Q: What does LDA give for monoclinic In<sub>4</sub>AuAg<sub>2</sub> in C2/m, no. 12?
A: The E<sub>form</sub> is -0.1 eV per atom.

Task: estimate the r2SCAN-L result for rhombohedral NiMo<sub>2</sub>Nb in R-3m, no. 166 (remark: doubtful: it includes the strain energy of another functional's geometry).
Answer: E<sub>form</sub> 0.3 eV per atom